Relaxed structures from a DFT study of an O vacancy holding one H in amorphous In-Sb oxide (In:Sb = 5:1)

They can include metastable forms and reference structures, such as a clean host or a free molecule. Learned potentials proposed many of the starting structures, and made any amorphous part.

A periodic cell (HIn50O99Sb10, charge -1), relaxed in r2SCAN:
160
Lattice="12.938 0 0 0 12.938 0 0 0 12.938" pbc="T T T"
O 3.006 7.388 0.034
O 0.673 0.397 0.124
In 4.435 11.977 0.131
In 7.514 0.159 0.184
Sb 10.912 4.418 0.428
O 10.207 9.192 0.425
O 8.45 11.226 0.528
In 3.264 5.004 0.554
In 11.841 1.406 0.676
O 7.337 8.859 0.763
O 2.171 10.91 0.831
O 2.554 3.092 1.037
In 0.203 6.69 1.114
In 3.083 9.136 1.115
In 10.705 11.221 1.097
O 3.373 0.502 1.23
O 5.512 2.888 1.163
In 5.774 7.463 1.244
O 12.385 3.423 1.307
O 7.507 6.133 1.412
O 11.243 6.051 1.417
In 7.538 3.168 1.721
O 6.037 11.967 1.69
O 9.544 3.984 1.829
O 4.665 5.785 1.873
In 1.572 12.559 1.965
O 8.05 1.1 2.068
O 1.614 5.537 2.058
O 1.226 8.323 2.162
O 4.718 8.911 2.293
In 7.431 10.332 2.278
In 4.048 2.137 2.444
O 12.354 11.51 2.433
O 10.848 1.156 2.578
In 1.055 3.472 2.733
O 9.423 11.534 2.95
O 0.79 1.29 2.957
In 8.351 6.798 3.232
O 8.682 8.822 3.325
In 0.357 9.825 3.339
O 6.778 4.132 3.472
Sb 9.22 0.604 3.553
In 1.913 6.956 3.728
O 1.804 11.286 3.667
O 2.875 3.249 3.786
In 10.307 3.973 3.774
Sb 5.081 5.47 3.776
O 6.336 7.012 3.835
In 12.289 0.196 3.927
In 5.806 12.339 3.928
O 4.944 1.248 4.06
O 6.374 10.328 4.07
O 12.291 3.653 4.198
O 3.842 7.114 4.272
O 8.994 2.451 4.376
O 11.586 9.215 4.362
In 5.017 8.83 4.494
O 9.139 5.507 4.613
In 9.696 10.095 4.565
O 7.771 12.846 4.61
O 11.981 6.39 4.662
O 1.454 5.27 4.774
O 1.064 8.455 4.941
O 10.524 0.184 4.958
In 7.277 3.387 5.37
O 3.542 10.089 5.645
In 2.964 4.124 5.693
Sb 12.728 4.873 5.723
In 2.007 11.572 5.696
Sb 12.298 7.98 5.799
O 0.032 12.538 5.902
O 2.586 0.576 5.954
H 6.062 4.878 6.065
O 5.501 12.257 6.051
In 4.564 1.145 6.313
O 9.823 10.797 6.428
O 10.989 4.389 6.516
O 10.472 7.817 6.52
O 0.964 3.549 6.575
In 7.415 0.048 6.698
In 0.917 1.473 6.728
O 6.512 1.985 6.66
O 5.121 8.373 6.729
O 3.478 5.82 6.848
In 9.426 5.952 6.751
O 0.192 6.42 6.982
In 10.898 12.559 7.004
O 3.797 2.91 7.093
O 8.408 3.982 7.109
O 12.561 9.444 7.089
In 5.478 6.33 7.229
O 9.211 0.837 7.412
O 7.523 6.586 7.44
Sb 3.764 9.548 7.496
O 11.889 1.558 7.579
In 10.067 2.696 7.558
O 2.278 11.004 7.778
O 2.32 8.382 8.045
In 10.566 9.442 8.012
In 2.022 6.269 8.194
O 6.998 12.11 8.535
O 8.627 9.349 8.668
O 4.34 0.682 8.776
O 1.619 1.36 8.769
O 10.646 11.512 8.848
In 7.285 3.974 8.912
O 9.785 6.3 8.891
In 0.756 9.695 8.901
O 5.255 4.943 8.958
In 3.495 2.732 9.121
O 4.447 10.287 9.123
O 2.122 4.382 9.322
In 8.051 7.498 9.264
In 2.662 12.476 9.302
O 12.244 4.01 9.385
O 5.874 7.647 9.479
In 12.699 1.893 9.581
O 9.322 3.281 9.559
In 8.525 11.252 9.567
O 11.882 8.914 9.661
In 6.141 0.426 9.905
O 0.598 11.653 9.907
O 6.353 2.506 9.998
O 0.787 6.548 9.953
In 10.505 4.964 10.202
O 11.066 0.994 10.298
O 3.489 6.895 10.259
O 7.258 5.532 10.523
Sb 5.288 6.074 10.582
Sb 0.702 4.577 10.664
O 1.873 9.262 10.789
In 5.292 9.268 10.773
In 11.37 11.982 10.838
O 8.181 0.092 10.932
O 7.119 10.238 11.08
O 9.808 10.464 11.114
In 9.3 1.842 11.154
O 3.706 2.423 11.16
O 0.782 2.73 11.29
Sb 1.916 7.405 11.358
O 8.832 7.911 11.358
O 2.892 12.514 11.415
In 11.46 8.883 11.648
O 12.062 5.145 11.777
In 1.327 11.162 11.88
O 5.684 0.366 12.011
In 5.617 2.713 12.005
O 4.844 4.797 11.974
O 9.546 5.064 12.109
O 1.749 5.446 12.074
O 5.876 7.318 12.053
Sb 8.503 9.618 12.319
O 12.284 10.72 12.32
In 2.295 1.601 12.411
O 10.723 2.739 12.406
In 7.975 6.321 12.382
O 0.233 7.821 12.363
O 4.384 9.993 12.465
O 7.728 2.363 12.611
O 10.6 12.872 12.795

A periodic cell (HIn50O99Sb10, charge -1), relaxed in HSE06:
160
Lattice="12.938 0 0 0 12.938 0 0 0 12.938" pbc="T T T"
O 2.96 7.396 0.036
In 4.448 11.995 0.122
In 7.507 0.161 0.179
O 0.678 0.423 0.155
Sb 10.93 4.412 0.434
O 10.211 9.216 0.406
O 8.464 11.244 0.522
In 3.266 5.009 0.552
In 11.832 1.4 0.671
O 7.332 8.908 0.76
O 2.128 10.888 0.845
O 2.562 3.095 1.027
In 0.229 6.696 1.104
In 3.082 9.14 1.095
In 10.703 11.23 1.095
O 3.365 0.489 1.216
O 5.521 2.866 1.158
O 12.384 3.398 1.308
In 5.796 7.476 1.261
O 11.292 6.024 1.42
O 7.545 6.209 1.428
In 7.546 3.136 1.727
O 6.054 11.974 1.672
O 9.551 3.988 1.819
O 4.683 5.781 1.855
In 1.577 12.556 1.967
O 8.07 1.091 2.066
O 1.615 5.527 2.052
O 1.221 8.309 2.172
O 4.685 8.882 2.284
In 7.453 10.352 2.281
In 4.034 2.142 2.416
O 12.329 11.464 2.443
O 10.853 1.101 2.563
In 1.049 3.454 2.728
O 0.794 1.268 2.985
O 9.411 11.529 2.953
In 8.335 6.822 3.274
In 0.353 9.8 3.344
O 8.673 8.835 3.359
O 6.786 4.126 3.456
Sb 9.229 0.604 3.551
In 1.911 6.937 3.726
O 1.747 11.295 3.694
O 2.872 3.254 3.777
In 10.297 4 3.759
Sb 5.077 5.468 3.756
O 6.319 7.009 3.833
In 12.293 0.151 3.916
In 5.82 12.333 3.92
O 4.853 1.174 4.008
O 6.325 10.32 4.027
O 12.27 3.683 4.184
O 3.836 7.099 4.256
O 9.014 2.458 4.353
O 11.595 9.192 4.381
In 4.991 8.821 4.488
O 9.123 5.508 4.628
In 9.731 10.104 4.552
O 7.776 12.857 4.598
O 11.961 6.383 4.691
O 1.44 5.266 4.781
O 10.528 0.171 4.939
O 1.051 8.421 4.936
In 7.322 3.438 5.358
In 2.942 4.114 5.693
Sb 12.714 4.867 5.719
O 3.541 10.086 5.665
In 2.001 11.566 5.712
Sb 12.302 7.962 5.815
O 0.02 12.546 5.907
O 2.568 0.554 5.997
H 6.084 4.928 6.031
O 5.51 12.297 6.037
In 4.542 1.169 6.223
O 9.878 10.788 6.411
O 6.478 2.015 6.545
O 0.937 3.522 6.537
O 10.986 4.397 6.532
O 10.499 7.799 6.566
In 7.39 0.11 6.684
In 0.892 1.457 6.729
O 5.089 8.346 6.726
In 9.426 5.96 6.78
O 3.489 5.784 6.857
O 0.203 6.398 6.974
In 10.874 12.58 6.995
O 3.761 2.883 7.088
O 8.392 3.994 7.145
O 12.58 9.413 7.1
In 5.495 6.319 7.218
O 9.203 0.878 7.355
O 7.536 6.634 7.438
Sb 3.753 9.524 7.501
O 11.871 1.564 7.592
In 10.063 2.717 7.569
O 2.284 10.981 7.786
In 10.581 9.468 8.008
O 2.323 8.363 8.054
In 2.026 6.252 8.178
O 7.034 12.178 8.535
O 8.65 9.371 8.674
O 4.319 0.667 8.822
O 1.587 1.338 8.768
O 10.632 11.541 8.842
O 9.748 6.268 8.927
In 0.759 9.678 8.908
In 7.312 4.013 8.973
O 5.319 5.004 8.964
In 3.433 2.673 9.112
O 4.465 10.247 9.105
O 2.12 4.367 9.311
In 8.061 7.531 9.263
In 2.644 12.462 9.303
O 12.253 4.015 9.395
O 5.912 7.668 9.537
In 12.684 1.905 9.579
O 9.341 3.28 9.58
In 8.52 11.265 9.569
O 11.876 8.934 9.665
In 6.136 0.449 9.907
O 0.813 6.529 9.945
O 0.614 11.626 9.905
O 6.382 2.517 10.009
In 10.523 4.96 10.222
O 11.085 0.995 10.328
O 3.511 6.899 10.282
O 7.255 5.526 10.588
Sb 5.306 6.093 10.607
Sb 0.717 4.569 10.659
O 1.861 9.239 10.79
In 5.306 9.283 10.786
In 11.37 11.979 10.829
O 8.186 0.104 10.943
O 7.123 10.256 11.086
O 9.802 10.477 11.11
In 9.305 1.837 11.165
O 3.708 2.41 11.154
O 0.802 2.727 11.265
Sb 1.918 7.391 11.347
O 8.804 7.937 11.368
O 2.871 12.508 11.417
In 11.475 8.904 11.65
O 12.085 5.104 11.779
In 1.337 11.143 11.876
O 5.689 0.367 12.003
In 5.613 2.724 11.999
O 4.827 4.796 11.958
O 9.587 5.106 12.127
O 1.767 5.438 12.053
O 5.866 7.317 12.087
O 0.22 7.788 12.336
Sb 8.506 9.642 12.318
O 12.295 10.729 12.298
In 2.294 1.598 12.408
O 10.706 2.741 12.424
In 8.002 6.341 12.4
O 4.363 10.022 12.449
O 7.725 2.355 12.619
O 10.626 12.859 12.789

A periodic cell (HIn50O99Sb10, charge +1), relaxed in r2SCAN:
160
Lattice="12.938 0 0 0 12.938 0 0 0 12.938" pbc="T T T"
In 7.617 0.217 0.08
O 3.005 7.407 0.136
In 4.521 12.088 0.058
O 0.709 0.452 0.287
Sb 10.924 4.413 0.333
O 10.151 9.136 0.387
O 8.418 11.201 0.426
In 11.782 1.395 0.546
In 3.288 5.079 0.701
O 7.32 8.816 0.781
O 1.995 10.936 1.027
In 10.606 11.227 1.008
O 5.579 2.868 1.078
In 3.07 9.222 1.117
O 3.49 0.606 1.195
O 2.581 3.132 1.24
O 12.38 3.386 1.2
In 0.148 6.715 1.256
O 7.578 6.031 1.426
In 5.778 7.429 1.382
O 11.229 5.936 1.543
In 7.568 3.282 1.585
O 6.088 12.071 1.636
O 9.588 3.903 1.702
O 8.195 1.233 1.911
O 4.768 5.706 2.044
O 1.6 5.542 2.111
In 1.785 12.751 2.081
O 1.243 8.298 2.237
In 7.398 10.382 2.22
O 4.656 8.95 2.33
O 11.021 1.042 2.498
In 4.204 2.302 2.494
O 12.038 11.331 2.484
In 0.947 3.513 2.672
O 9.149 11.699 2.88
In 8.465 7.052 3.102
O 0.967 1.408 3.215
O 8.834 9.039 3.205
In 0.28 9.815 3.262
Sb 9.315 0.703 3.421
O 6.778 3.885 3.508
In 10.373 4.268 3.596
O 6.43 7.24 3.616
In 1.993 6.968 3.818
O 1.383 11.529 3.784
In 5.834 12.452 3.825
In 12.386 0.06 3.888
O 3.821 3.921 3.894
Sb 5.293 5.452 3.959
O 6.382 10.435 4.039
O 4.557 1.073 4.085
O 12.291 3.754 4.129
O 9.399 2.521 4.287
O 3.938 7.045 4.371
O 7.657 0.566 4.544
O 9.188 5.719 4.487
In 5.048 8.876 4.477
O 11.574 9.336 4.503
In 9.773 10.376 4.469
O 12.072 6.455 4.628
O 1.51 5.169 4.718
O 10.51 12.854 4.804
O 1.066 8.514 4.959
In 7.514 2.842 5.162
Sb 12.755 4.897 5.696
O 3.477 10.166 5.672
In 2.982 4.151 5.813
Sb 12.3 8.024 5.825
In 1.803 11.489 5.809
O 5.666 12.242 5.974
O 12.845 12.544 6.012
O 2.5 0.464 6.097
O 9.292 11.018 6.347
In 4.474 0.899 6.434
O 0.969 3.532 6.549
O 11.016 4.464 6.492
In 7.66 12.428 6.529
O 10.476 7.795 6.558
O 6.261 2.202 6.687
In 9.37 5.919 6.653
O 5.127 8.496 6.737
In 0.85 1.464 6.766
H 5.571 2.872 6.898
O 8.377 3.9 6.855
O 3.433 5.866 6.923
O 0.236 6.435 6.957
In 10.826 12.597 6.978
O 3.851 2.858 7.111
O 9.116 0.9 7.18
O 12.521 9.463 7.166
In 10.051 2.731 7.44
In 5.306 6.534 7.46
Sb 3.723 9.619 7.527
O 11.831 1.605 7.583
O 7.338 6.18 7.581
O 2.221 11.016 7.875
O 2.317 8.409 8.091
In 10.551 9.32 8.114
In 1.961 6.312 8.272
O 6.992 12.057 8.463
O 8.566 9.242 8.591
O 4.312 0.651 8.746
O 10.577 11.428 8.739
O 1.588 1.407 8.806
In 7.287 4.116 8.778
O 9.705 6.277 8.802
O 5.095 4.947 9.03
In 0.748 9.705 9.005
In 3.515 2.786 9.153
O 4.43 10.302 9.162
In 7.981 7.422 9.288
O 9.299 3.348 9.422
O 12.27 4.047 9.423
O 2.114 4.411 9.355
In 2.595 12.528 9.379
O 5.803 7.612 9.469
In 8.433 11.143 9.55
In 12.665 1.935 9.604
O 11.881 8.862 9.72
In 6.209 0.484 9.769
O 6.307 2.582 9.829
O 0.776 6.572 10.04
O 0.546 11.671 9.992
In 10.515 4.997 10.135
O 11.029 0.954 10.19
O 3.469 6.986 10.35
O 7.183 5.519 10.543
Sb 0.721 4.593 10.728
Sb 5.216 6.056 10.663
O 8.199 0.102 10.806
In 5.193 9.237 10.821
In 11.294 11.942 10.753
O 1.811 9.284 10.919
In 9.288 1.886 11.002
O 9.76 10.394 11.048
O 7.061 10.162 11.054
O 3.702 2.43 11.175
O 0.776 2.737 11.343
O 8.754 7.854 11.324
Sb 1.891 7.417 11.471
O 2.837 12.563 11.485
In 11.475 8.862 11.704
O 12.079 5.214 11.794
O 5.76 0.411 11.9
In 5.65 2.726 11.91
O 9.575 5.128 12.037
In 1.254 11.255 12.022
O 4.809 4.793 12.066
O 1.793 5.436 12.133
O 5.815 7.328 12.101
O 10.757 2.772 12.229
Sb 8.457 9.552 12.285
O 12.196 10.756 12.325
In 7.926 6.278 12.387
In 2.308 1.668 12.478
O 7.754 2.433 12.453
O 0.209 7.809 12.482
O 4.311 10.092 12.485
O 10.499 12.891 12.697

A periodic cell (HIn50O99Sb10, charge +1), relaxed in HSE06:
160
Lattice="12.938 0 0 0 12.938 0 0 0 12.938" pbc="T T T"
In 4.518 12.095 0.047
In 7.589 0.208 0.07
O 2.953 7.409 0.144
O 0.718 0.466 0.288
Sb 10.926 4.408 0.332
O 10.153 9.164 0.375
O 8.449 11.229 0.431
In 11.784 1.387 0.538
In 3.287 5.084 0.704
O 7.294 8.894 0.763
O 2.011 10.938 1.003
In 10.627 11.235 1.006
O 5.585 2.835 1.074
In 3.07 9.226 1.091
O 3.477 0.598 1.176
O 2.583 3.134 1.227
O 12.362 3.363 1.192
In 0.172 6.713 1.247
O 7.596 6.151 1.434
In 5.797 7.449 1.391
O 11.273 5.915 1.524
In 7.577 3.203 1.601
O 6.098 12.088 1.614
O 9.568 3.945 1.691
O 8.226 1.195 1.901
O 4.774 5.713 2.034
O 1.593 5.527 2.119
In 1.783 12.74 2.067
In 7.412 10.41 2.221
O 1.212 8.298 2.252
O 4.623 8.923 2.317
O 11.015 1 2.477
In 4.197 2.304 2.482
O 12.025 11.294 2.505
In 0.933 3.49 2.637
O 9.156 11.692 2.916
O 0.95 1.39 3.193
In 8.428 7.059 3.166
O 8.802 9.037 3.233
In 0.26 9.796 3.304
Sb 9.325 0.696 3.425
O 6.795 3.876 3.483
In 10.366 4.281 3.58
O 6.403 7.254 3.64
In 1.976 6.973 3.817
O 1.378 11.516 3.778
In 5.846 12.471 3.817
In 12.384 0.042 3.874
O 3.793 3.908 3.886
Sb 5.263 5.458 3.948
O 4.522 1.043 4.044
O 6.324 10.446 3.993
O 12.294 3.8 4.096
O 9.397 2.53 4.246
O 3.915 7.049 4.352
O 7.667 0.582 4.527
O 9.195 5.719 4.504
In 5.029 8.869 4.46
O 11.556 9.327 4.545
In 9.757 10.353 4.48
O 12.046 6.454 4.662
O 1.509 5.213 4.765
O 10.53 12.909 4.809
O 1.034 8.495 4.969
In 7.538 2.884 5.146
Sb 12.75 4.896 5.689
O 3.473 10.163 5.687
In 2.981 4.155 5.81
In 1.828 11.511 5.797
Sb 12.286 8.007 5.851
O 5.684 12.288 5.961
O 12.855 12.546 6
O 2.5 0.472 6.118
O 9.271 11.062 6.317
In 4.471 0.923 6.406
O 0.956 3.506 6.495
O 11.024 4.45 6.492
In 7.661 12.467 6.527
O 6.233 2.23 6.604
O 10.48 7.776 6.602
In 9.379 5.905 6.677
O 5.09 8.474 6.74
In 0.833 1.454 6.763
H 5.578 2.906 6.864
O 8.378 3.899 6.878
O 3.46 5.841 6.951
O 0.224 6.416 6.965
In 10.819 12.6 6.966
O 3.83 2.858 7.117
O 9.128 0.914 7.169
O 12.518 9.421 7.196
In 10.052 2.732 7.455
In 5.316 6.542 7.503
Sb 3.704 9.599 7.526
O 11.825 1.598 7.592
O 7.346 6.192 7.6
O 2.221 11.002 7.868
O 2.311 8.396 8.099
In 10.571 9.307 8.155
In 1.955 6.298 8.252
O 7.022 12.098 8.467
O 8.589 9.243 8.606
O 4.305 0.649 8.748
O 10.581 11.426 8.724
O 1.567 1.384 8.802
In 7.306 4.147 8.819
O 9.691 6.249 8.83
In 0.751 9.691 9.014
In 3.441 2.734 9.141
O 5.148 4.983 9.058
O 4.433 10.269 9.142
O 2.103 4.397 9.341
In 7.994 7.431 9.303
O 9.315 3.344 9.438
O 12.277 4.039 9.429
In 2.593 12.512 9.363
O 5.827 7.624 9.505
In 8.438 11.149 9.545
In 12.655 1.937 9.603
O 11.887 8.862 9.748
In 6.208 0.501 9.767
O 6.365 2.584 9.847
O 0.799 6.549 10.033
O 0.554 11.644 9.986
In 10.53 4.983 10.147
O 11.041 0.949 10.21
O 3.486 6.977 10.376
O 7.193 5.535 10.589
Sb 0.731 4.582 10.722
Sb 5.233 6.072 10.692
In 11.304 11.934 10.747
O 8.2 0.106 10.818
In 5.218 9.255 10.822
O 1.801 9.258 10.92
In 9.285 1.875 11.006
O 9.761 10.411 11.044
O 7.074 10.188 11.055
O 3.708 2.422 11.159
O 0.796 2.731 11.318
O 8.733 7.887 11.339
Sb 1.892 7.398 11.46
O 2.825 12.56 11.461
In 11.494 8.873 11.725
O 12.092 5.166 11.787
O 5.75 0.405 11.881
In 5.649 2.733 11.905
O 9.606 5.162 12.044
In 1.267 11.247 12.006
O 4.804 4.793 12.065
O 1.804 5.424 12.117
O 5.804 7.336 12.124
O 10.726 2.766 12.251
Sb 8.462 9.586 12.288
O 12.22 10.752 12.316
In 7.959 6.303 12.406
In 2.316 1.662 12.466
O 7.747 2.408 12.465
O 0.2 7.766 12.458
O 4.307 10.109 12.463
O 10.557 12.867 12.684

A periodic cell (HIn50O99Sb10, charge +1), relaxed in r2SCAN:
160
Lattice="12.938 0 0 0 12.938 0 0 0 12.938" pbc="T T T"
O 3.055 7.344 0.069
In 7.565 0.166 0.17
In 4.407 12.011 0.206
O 0.668 0.491 0.306
Sb 10.914 4.418 0.316
O 10.239 9.189 0.463
O 8.402 11.188 0.54
In 11.748 1.414 0.567
In 3.296 5.058 0.62
O 7.395 8.748 0.813
O 2.203 10.968 0.913
O 5.569 2.899 1.091
In 3.083 9.142 1.103
In 10.75 11.207 1.12
O 2.585 3.146 1.243
O 12.384 3.414 1.182
In 0.108 6.779 1.213
O 3.443 0.594 1.347
In 5.777 7.394 1.326
O 7.555 5.972 1.391
O 11.17 6.031 1.391
In 7.578 3.272 1.566
O 9.596 3.894 1.723
O 6.03 12.004 1.753
O 8.122 1.173 2.02
O 1.558 5.565 2.029
O 4.725 5.705 2.01
In 1.64 12.662 2.058
O 1.27 8.325 2.19
O 4.703 8.93 2.291
In 7.385 10.32 2.282
O 10.956 1.151 2.545
In 4.208 2.284 2.508
O 12.374 11.524 2.49
In 0.946 3.542 2.672
O 9.382 11.613 2.936
In 8.461 6.963 3.054
O 1.008 1.424 3.23
O 8.786 8.962 3.268
In 0.451 9.851 3.358
Sb 9.299 0.635 3.49
O 6.805 4.021 3.464
O 6.423 7.191 3.588
In 10.256 4.077 3.687
O 1.843 11.353 3.706
In 1.969 6.859 3.753
In 12.357 0.259 3.935
O 3.855 3.899 3.909
Sb 5.288 5.463 3.928
In 5.821 12.406 3.92
O 5.227 1.464 4.148
O 12.227 3.638 4.126
O 6.376 10.384 4.104
O 3.909 7.016 4.329
O 9.132 2.448 4.375
O 9.272 5.719 4.441
In 4.997 8.851 4.447
O 11.667 9.236 4.37
In 9.817 10.195 4.521
O 7.725 0.245 4.617
O 1.51 4.985 4.598
O 12.149 6.388 4.564
O 10.554 0.101 4.915
O 1.147 8.407 4.939
In 7.074 2.63 4.987
Sb 12.758 4.818 5.643
O 3.54 10.119 5.654
In 2.034 11.62 5.728
In 3.007 4.081 5.828
Sb 12.361 7.956 5.769
O 0.05 12.534 5.925
O 2.63 0.644 5.953
O 5.527 12.267 6.041
O 10.989 4.399 6.421
O 9.727 10.812 6.427
O 10.533 7.761 6.481
O 0.976 3.511 6.566
In 9.411 5.915 6.584
In 4.556 1.033 6.653
In 0.881 1.442 6.734
O 5.144 8.463 6.718
In 7.471 12.786 6.724
O 8.264 4.031 6.809
H 7.431 7.834 6.787
O 6.546 1.937 6.887
O 3.445 5.829 6.883
O 0.27 6.351 6.895
In 10.895 12.546 7.011
O 7.462 6.901 7.056
O 12.582 9.4 7.096
O 3.88 2.911 7.248
In 9.965 2.707 7.301
O 9.185 0.806 7.357
In 5.342 6.493 7.367
O 11.828 1.583 7.524
Sb 3.75 9.598 7.515
O 2.273 11.021 7.799
In 10.572 9.391 7.976
O 2.342 8.378 8.05
In 1.987 6.266 8.239
In 7.068 3.498 8.459
O 6.961 11.975 8.548
O 8.615 9.231 8.612
O 9.624 6.185 8.729
O 4.268 0.583 8.838
O 1.547 1.322 8.785
O 10.629 11.447 8.827
O 5.402 4.952 8.858
In 0.753 9.625 8.935
In 3.337 2.659 9.226
O 4.436 10.264 9.172
O 9.202 3.178 9.341
O 2.046 4.355 9.313
O 12.179 4.026 9.379
In 8.069 7.424 9.364
O 5.877 7.603 9.393
In 2.558 12.434 9.401
In 12.604 1.928 9.545
In 8.514 11.133 9.577
O 11.861 8.869 9.665
O 6.237 2.379 9.936
In 6.111 0.281 9.95
O 0.784 6.556 9.978
O 0.593 11.564 9.956
In 10.351 4.856 10.08
O 3.517 6.835 10.247
O 11.049 0.916 10.273
O 7.29 5.62 10.54
Sb 5.344 6.034 10.578
Sb 0.643 4.579 10.68
O 1.907 9.207 10.83
In 5.264 9.218 10.819
In 11.367 11.915 10.825
O 8.16 0.021 10.891
In 9.253 1.81 11.004
O 7.14 10.114 11.079
O 9.812 10.415 11.123
O 3.652 2.42 11.244
O 0.746 2.717 11.274
Sb 1.948 7.342 11.399
O 8.929 7.881 11.394
O 2.813 12.549 11.507
O 12.023 5.201 11.733
In 11.47 8.832 11.664
In 1.347 11.083 11.948
O 5.687 0.323 12.04
In 5.621 2.678 11.954
O 4.872 4.771 11.966
O 9.518 5.029 12.016
O 5.823 7.35 12.049
O 1.785 5.388 12.063
O 10.711 2.746 12.246
O 12.292 10.695 12.346
In 7.982 6.319 12.391
O 0.264 7.805 12.401
Sb 8.526 9.577 12.36
In 2.251 1.656 12.521
O 7.741 2.335 12.5
O 4.354 10.038 12.476
O 10.554 12.817 12.78

A periodic cell (HIn50O99Sb10, charge +1), relaxed in HSE06:
160
Lattice="12.938 0 0 0 12.938 0 0 0 12.938" pbc="T T T"
O 3.005 7.35 0.065
In 7.544 0.154 0.157
In 4.411 12.022 0.195
O 0.679 0.523 0.33
Sb 10.922 4.412 0.33
O 10.238 9.219 0.447
O 8.422 11.213 0.54
In 11.751 1.408 0.572
In 3.289 5.074 0.618
O 7.365 8.823 0.797
O 2.169 10.953 0.916
O 5.586 2.876 1.059
In 3.074 9.144 1.082
In 10.755 11.215 1.112
O 2.586 3.155 1.225
O 12.378 3.398 1.182
In 0.134 6.774 1.183
O 3.437 0.587 1.333
In 5.791 7.411 1.341
O 11.215 6.019 1.374
O 7.574 6.092 1.415
In 7.598 3.196 1.563
O 9.584 3.926 1.726
O 6.033 11.999 1.732
O 8.14 1.133 2.006
O 1.554 5.554 2.025
O 4.73 5.705 2.001
In 1.647 12.662 2.052
O 1.256 8.316 2.187
O 4.66 8.9 2.283
In 7.402 10.341 2.285
O 10.954 1.109 2.534
In 4.207 2.299 2.461
O 12.344 11.484 2.5
In 0.933 3.529 2.659
O 9.383 11.606 2.952
In 8.424 6.978 3.136
O 0.987 1.412 3.222
O 8.764 8.97 3.299
O 6.804 4.001 3.411
In 0.445 9.831 3.356
Sb 9.307 0.622 3.486
O 6.392 7.205 3.61
In 10.22 4.082 3.701
In 1.955 6.851 3.743
O 1.788 11.368 3.72
In 12.358 0.223 3.922
O 3.839 3.862 3.904
Sb 5.267 5.457 3.919
In 5.821 12.394 3.909
O 5.246 1.439 4.045
O 12.204 3.675 4.1
O 6.318 10.381 4.065
O 9.091 2.439 4.318
O 3.885 7.006 4.312
In 4.971 8.832 4.434
O 11.678 9.212 4.382
O 9.268 5.723 4.479
In 9.849 10.187 4.508
O 7.727 0.236 4.602
O 1.506 4.988 4.597
O 12.144 6.386 4.583
O 10.559 0.122 4.908
In 7.004 2.554 4.868
O 1.138 8.387 4.929
Sb 12.757 4.814 5.626
O 3.544 10.128 5.671
In 2.032 11.618 5.734
In 3.01 4.081 5.819
Sb 12.37 7.94 5.777
O 0.051 12.549 5.92
O 2.629 0.626 5.986
O 5.537 12.329 6.029
O 11.013 4.395 6.428
O 9.817 10.787 6.408
O 0.97 3.487 6.514
O 10.564 7.738 6.516
In 9.434 5.912 6.631
In 4.532 1.029 6.711
In 0.873 1.436 6.734
O 5.11 8.445 6.72
In 7.451 12.873 6.726
O 6.522 1.999 6.821
H 7.437 7.827 6.809
O 8.333 4.057 6.909
O 3.474 5.796 6.911
O 0.291 6.332 6.878
In 10.883 12.557 7.002
O 7.461 6.899 7.079
O 12.602 9.363 7.106
O 9.19 0.834 7.321
O 3.834 2.898 7.264
In 9.986 2.725 7.354
In 5.349 6.509 7.411
O 11.827 1.576 7.543
Sb 3.738 9.585 7.518
O 2.286 11.012 7.804
In 10.588 9.4 7.973
O 2.344 8.369 8.055
In 1.986 6.257 8.22
In 7.071 3.506 8.451
O 6.994 12.029 8.541
O 8.637 9.233 8.622
O 1.533 1.312 8.784
O 9.624 6.193 8.778
O 10.616 11.466 8.821
O 4.263 0.574 8.858
O 5.46 4.986 8.887
In 0.755 9.613 8.938
In 3.285 2.653 9.234
O 4.457 10.228 9.153
O 2.026 4.355 9.303
O 9.234 3.162 9.389
O 12.177 4.022 9.393
In 8.081 7.439 9.393
O 5.896 7.613 9.426
In 2.544 12.433 9.4
In 12.602 1.935 9.549
In 8.515 11.134 9.568
O 11.858 8.895 9.672
O 6.269 2.377 9.925
O 0.608 11.541 9.947
In 6.122 0.29 9.956
O 0.797 6.543 9.966
In 10.353 4.848 10.103
O 11.082 0.915 10.309
O 3.527 6.825 10.26
O 7.291 5.661 10.612
Sb 5.358 6.06 10.611
Sb 0.643 4.579 10.674
O 1.899 9.187 10.824
In 5.275 9.233 10.834
In 11.373 11.906 10.813
O 8.165 0.022 10.895
In 9.271 1.79 11.023
O 7.144 10.133 11.08
O 9.805 10.43 11.12
O 3.662 2.401 11.23
O 0.771 2.723 11.249
Sb 1.945 7.33 11.38
O 8.91 7.913 11.416
O 2.791 12.547 11.499
O 12.035 5.161 11.737
In 11.477 8.852 11.665
In 5.627 2.695 11.931
In 1.361 11.06 11.934
O 5.685 0.314 12.023
O 4.858 4.774 11.953
O 9.548 5.053 12.036
O 1.789 5.387 12.043
O 5.777 7.378 12.071
O 10.689 2.741 12.285
O 12.309 10.697 12.321
In 8.027 6.343 12.428
O 0.251 7.78 12.367
Sb 8.525 9.61 12.362
In 2.253 1.659 12.512
O 7.74 2.31 12.497
O 4.319 10.067 12.454
O 10.595 12.805 12.773
